optB88-vdW//r2SCAN+rVV10 predicts that an inhibitor layer of 3-hexyne (bound by hexyne + H* → C6H11*) on Si(100)-(2×1) with H-Si-Si-H surface dimers (one H per dimer atom) (1.18 nm² cell) (remark: r2SCAN+rVV10 missed its lab check on layers' densities and losses; this layer may not form) has a reaction energy per added molecule (from 0 to 0.8 per nm²) of -2.13 eV, a reaction energy per added molecule (from 0.8 to 1.7 per nm²) of -2.28 eV, a reaction energy per added molecule (from 1.7 to 2.5 per nm²) of -2.28 eV, a reaction energy per added molecule (from 2.5 to 3.4 per nm²) of -1.90 eV and a reaction energy per added molecule (from 3.4 to 4.2 per nm²) of -0.33 eV. harmonic transition-state theory on r2SCAN+rVV10//rev-vdW-DF2 gives *SiHBr<sub>2</sub> → *SiHBr + *Br on C54-TiSi<sub>2</sub>(111) (Si-terminated) (remark: the same calculation in rev-vdW-DF2 missed its lab check on barriers; the saddle has no imaginary mode on a rigid slab) a log10 of the forward rate constant in s⁻¹ (200 °C) of 11.7, a log10 of the forward rate constant in s⁻¹ (300 °C) of 11.8, a log10 of the forward rate constant in s⁻¹ (400 °C) of 11.9 and a log10 of the backward rate constant in s⁻¹ (300 °C, per site at unit coverages) of 9.7. CCSD(T)//ωB97X-D3(BJ) predicts that the gas-phase ion-pair formation e⁻ + SiF(NH2) → Si(NH2)⁺ + F⁻ + e⁻ (remark: not checked against measurements) has a thermochemical threshold energy at 0 K of 9.81 eV. DD-RSH-CAM predicts that Mo<sub>Sc</sub> in Al<sub>7</sub>N<sub>8</sub>Sc (space group Cm, No. 8) (an ordered alloy) has a distance from the Mo atom to its nearest neighbour, N (charge +3) of 1.84 Å, a displacement of the Mo atom from the lattice site (charge +3) of 0.03 Å, a distance from the Mo atom to its nearest neighbour, N (charge +2) of 1.88 Å, a displacement of the Mo atom from the lattice site (charge +2) of 0.04 Å, a distance from the Mo atom to its nearest neighbour, N (charge +1) of 1.95 Å and a displacement of the Mo atom from the lattice site (charge +1) of 0.08 Å. r2SCAN + Boltzmann transport with a constant mean free path predicts that B<sub>2</sub>CaRh<sub>3</sub> (space group P6/mmm, No. 191) (r2SCAN structure) (remark: this method missed its lab check; the bands' parts of the mean Hall coefficient nearly cancel, so unequal scattering could change even its sign) has an apparent carrier density from the size of the mean Hall coefficient at 295 K of 29.5 ×10²² cm⁻³ and a Hall mobility at 295 K per nm of mean free path of 0.0926 cm²/(V s). HSE06 on r2SCAN geometries predicts that an O atom (bonded to 2 In and 1 Ga; 3.65 Å from the defect) at an O vacancy (charge +2; the missing O was bonded to 1 In and 2 Ga; nearest metals Ga at 2.3 Å, Ga at 2.4 Å, In at 2.4 Å, Ga at 3.1 Å and Ga at 3.1 Å) in amorphous In-Ga oxide (In:Ga = 2:1) (remark: such values missed their lab check; a learned potential made the glass; the structure isn't a minimum in HSE06; includes a lasting rearrangement of the glass; the sign means little, as η is near 1) has a quadrupole coupling C_Q of ¹⁷O of -5.13 MHz. r2SCAN with HSE06 band edges predicts that Cl<sub>O</sub> in bixbyite diindium trioxide (remark: a further charge may be stable; this method missed its lab check) has a highest stable charge of 1 e and a lowest stable charge of 0.00 e. r2SCAN + defect scattering theory predicts that Ti<sub>i</sub> in pentatitanium trisilicide (space group P6<sub>3</sub>/mcm, No. 193) (having pushed one Si off its site) (remark: not checked against measurements; only the initial slope, as a whole at.% may add far less; less reliable, as a host atom has left its site) has a residual resistivity in the dilute limit (averaged over directions) of 119 μΩ cm per at.%, a residual resistivity in the dilute limit (along a) of 151 μΩ cm per at.% and a residual resistivity in the dilute limit (along c) of 54.8 μΩ cm per at.%. r2SCAN on r2SCAN+rVV10 geometries predicts that one Ne atom in amorphous phase of Al<sub>2</sub>O<sub>3</sub> (remark: not checked against measurements; a learned potential made the glass) has a solution energy at the lowest site (from the free gas, negative if bound, median over 5 cells) of 0.29 eV. r2SCAN+rVV10 gives a W atom (bonded to 6 F, and to O of the surface) of intact adsorbed WF6 on clean monoclinic HfO<sub>2</sub>(-111) slab (coverage 0.76 per nm²) (remark: at best metastable, as a reacted form is lower) a shortest bond length W-F of 1.85 Å, a longest bond length W-F of 2.14 Å, a bond length W-O (to the surface) of 1.83 Å and a height above the adsorbate-free surface's top heavy atom of 1.7 Å. RPBE//rev-vdW-DF2 predicts that cyclo-CH<sub>2</sub>CH<sub>2</sub>CH<sub>2</sub>CH<sub>2</sub>CH<sub>2</sub>CH<sub>2</sub>_ads at the Ir(211) surface (remark: the same calculation in rev-vdW-DF2 missed its lab check) has an adsorption energy (negative if bound) of 0.16 eV and a formation energy (against CH4(g) and H2(g)) of 4.88 eV. PBEsol gives carbon-doped Hf<sub>0.5</sub>Zr<sub>0.5</sub>O<sub>2</sub> in the polar Pca2_1 phase, C on 6.25% of cation sites (stress-free, one quasi-random Hf15Zr15C2O64 cell, uniform polarization reversal with oxygen crossing the cation planes, through Pbcm) (remark: not checked against measurements) a switching barrier of 209.3 meV per formula unit, an energy of the reversed state relative to the start, with the dopants left in place of -1.4 meV per formula unit and a spontaneous polarization (half the charge switched along c) of 71.4 μC/cm². optB88-vdW//rev-vdW-DF2 gives the reaction Ni(CH2CHCH)(Cp)* → Ni(Cp)* + CH2CHCH* on Al/Ni-terminated NiAl(110) (remark: this method puts whole depositions too far uphill) a reaction energy (each species adsorbed separately) of -0.33 eV. r²SCAN predicts that AuCdSr (space group Pnma, No. 62) (axes b < a < c) has a lattice constant a of 7.698 Å, a lattice constant b of 4.566 Å and a lattice constant c of 8.905 Å. transition-state theory on optB88-vdW//r2SCAN+rVV10 predicts that the reaction C2H2N3* + H2O → triazole + OH* at a full inhibitor layer of 1,2,4-triazole (bound by triazole + OH* → C2H2N3* + H2O; 3.4 per nm²) on a-SiO<sub>2</sub> with a surface OH coverage of 4.1 per nm² (1.45 nm² cell, gas at 10 Pa) (remark: r2SCAN+rVV10 missed its lab check on layers' densities and losses; one patch of a glass that a learned potential made; the loss may only thin the layer; the slab has a lower form) has a log10 of the net rate per site in s⁻¹, ignoring competing reactions (150 °C) of 4.3, a log10 of the net rate per site in s⁻¹, ignoring competing reactions (250 °C) of 3.7, a log10 of the net rate per site in s⁻¹, ignoring competing reactions (350 °C) of 3.2 and a log10 of the net rate per site in s⁻¹, ignoring competing reactions (450 °C) of 2.9. PBE0-D3(BJ) gives the gas-phase reaction SnMeF3 → SnF3 + Me a Sn-C distance to the leaving ligand in the reactant of 2.104 Å, a total Wiberg-Mayer bond order to the leaving ligand of 0.89, a relaxed force constant of the bond that breaks of 232 N/m, a Bader charge on the leaving ligand in the reactant of -0.21 e and an electronic dissociation energy to unrelaxed fragments of 331 kJ/mol.